Computed values

| compound | case | theory | remark | shortest C–As distance among the neighbors of C and of its initial site [Å] | longitudinal spring constant between carbon and its nearest arsenic atom among the neighbors of its relaxed and initial positions [eV/Å²] | shortest C–Ga distance among the neighbors of C and of its initial site [Å] | longitudinal spring constant between carbon and its nearest gallium atom among the neighbors of its relaxed and initial positions [eV/Å²] | carbon–gallium separation (2nd closest Ga atom neighbouring C or its initial position) [Å] | longitudinal force constant between C and the 2nd nearest of the Ga atoms neighboring it or its starting site [eV/Å²] |
|---|---|---|---|---|---|---|---|---|---|
| ZB GaAs | C interstitial, neutral defect with 2 unpaired electrons | PBEsol | its small supercell probably lowers the symmetry; from a small supercell, whose images affect the defect strongly | 1.84 | 18.6 | 1.97 | 11.2 | 1.98 | 10.3 |